First-principles data

| compound | case | theory | remark | result |
|---|---|---|---|---|
| clean (111) facet of Cu | reaction C2H5S* → C2H5* + S* at a full inhibitor layer of diethyl disulfide (bound by Et2S2 → 2 C2H5S*; 2.7 per nm²), surface cell area 1.48 nm² | rev-vdW-DF2//r²SCAN+rVV10 | r2SCAN+rVV10 missed its lab check on layers' densities and losses | reaction barrier 1.14 eV |
| clean (10-10) facet of Ru | reaction MoO2Cl2 → MoO2Cl* + Cl* at a full inhibitor layer of (dimethylamino)trimethylsilane (bound by SiMe3(NMe2) → SiC5H14N* + ½ H2; 2.2 per nm²), at a gas pressure of 10 Pa, in a 0.92 nm² simulation cell | transition-state theory on r²SCAN+rVV10 | not checked against measurements; r2SCAN+rVV10's magnetism here may be an artefact; the product can fall back, so it assumes a further step that takes 1 s; with estimated vibrations | log10(r_net / s⁻¹) per site at 250 °C, competing reactions neglected 0.1; log10(r_net / s⁻¹) per site at 400 °C, competing reactions neglected 0.0; log10(r_net / s⁻¹) per site at 550 °C, competing reactions neglected 0.0 |
| bare TiN(100) | reaction [CH3O]* + Mo(cht)(CO)3 → [CH3O]Mo(cht)(CO)2* + CO (Mo(cht)(CO)3 = tricarbonyl(cycloheptatriene)molybdenum) at a full inhibitor layer of trimethoxy(propyl)silane (bound by Si(nPr)(OMe)3 → SiC5H13O2* + CH3O*; 1.7 per nm²), less one molecule per cell,, 1.78 nm² cell, gas at 10 Pa | transition-state theory on rev-vdW-DF2//r²SCAN+rVV10 | not checked against measurements; a spectator ligand has slipped on or left its metal; an unconfirmed saddle; the separated products may be too high; with estimated vibrations | log10(r_net / s⁻¹) per site at 150 °C, competing reactions neglected -6.4; log10(r_net / s⁻¹) per site at 250 °C, competing reactions neglected -4.3; log10(r_net / s⁻¹) per site at 350 °C, competing reactions neglected -3.5 |
| bare W(110) | tetrakis(dimethylamido)zirconium adsorbed on a full inhibitor layer of aniline (bound by aniline → C6H6N* + ½ H2; 2.7 per nm²), less one molecule per cell,, 1.48 nm² cell | transition-state theory on r²SCAN+rVV10 | not checked against measurements; its electronic state is in doubt; with estimated vibrations | molecular desorption activation energy from the local Arrhenius slope at 250 °C 0.92 eV; log10(A_des / s⁻¹) for molecular desorption at 250 °C 19.0; 150 °C rate constant for desorption as the intact molecule, as log10(k/s⁻¹) 8.0; 250 °C rate constant for desorption as the intact molecule, as log10(k/s⁻¹) 10.1; 350 °C rate constant for desorption as the intact molecule, as log10(k/s⁻¹) 11.5 |
| monoclinic HfO2(-111) hydroxylated to 2.3 OH/nm² at terminal sites and 2.3 OH/nm² at bridging sites | reaction O-H* + Hf(NEtMe)4 → O-Hf(NEtMe)3* + HNEtMe (Hf(NEtMe)4 = tetrakis(ethylmethylamido)hafnium), surface cell area 1.31 nm² | HSE06-D3(BJ)//r²SCAN+rVV10 | r2SCAN+rVV10 missed its lab check on barriers | activation energy E_a referenced to the adsorbed state 0.23 eV; saddle-point energy relative to the isolated reactants -2.40 eV |
| non-crystalline SiO2 with an areal fluorine density of 4.1 atoms nm⁻² | reaction F* + MoOCl4 → MoOFCl4* (bound by one of its O in the place of that F), at a gas pressure of 10 Pa, in a 1.45 nm² simulation cell | transition-state theory on optB88-vdW//r²SCAN+rVV10 | r2SCAN+rVV10 missed its lab check on sticking probabilities; one patch of a glass that a learned potential made; the slab has a lower form; with estimated vibrations | common logarithm of the forward reaction rate coefficient (per second, from the adsorbed state) at 250 °C -2.0 |